First-principles data

We ran N12 on the P_Se defect in Y2CdSe4 [No. 141] (substitution level 1/16) (remark: doubtful: it includes the strain energy of another functional's geometry) and found that its ΔE_sub is 2.45 eV.
When the Fe_Ir defect (site 2 of 2) in Zr4MoIr3 [No. 139] (substitution level 1/12) is calculated with r2SCAN, the ΔE_sub is 1.62 eV.
We ran rVV10 on the Ga_Nb defect (next to 3 S and 3 Se) in Nb2Sn2S7Se [No. 156] (substitution level 1/6) and found that its ΔE_sub is 1.70 eV.
When Ge substituting for In (site 4 of 8) in In4TeSe2S [Pm] (1 in 16) is calculated with optPBE-vdW, the ΔE_sub is 1.30 eV.
When Rh substituting for Cu in Cu [Fm-3m] (1 in 27) is calculated with PET-OMat-S (machine-learned potential), the ΔE_sub is 0.04 eV.
When the Te_I defect in TlBr2I [No. 194] (substitution level 1/8) is calculated with MACE-MPA-0 (machine-learned potential) (remark: doubtful: it relaxed to a cell whose proportions differ from the given one's by over 8%), the ΔE_sub is 0.72 eV.
We ran r2SCAN+rVV10 on the S_P defect in SrScP [No. 129] (substitution level 1/8) and found that its ΔE_sub is -0.80 eV.
We ran PET-MAD-S 1.6 (machine-learned potential) on the Bi_Sn defect in AgCuHgSnS4 [No. 82] (substitution level 1/4) and found that its ΔE_sub is 1.20 eV.